Simulation summary

crystal  symmetry  theory  mean electron mass [m_e]
orthorhombic Al4PSb3  Pmm2  GGA-PBEsol  0.21
trigonal MgZnSe2  P3m1  PBEsol+U  0.13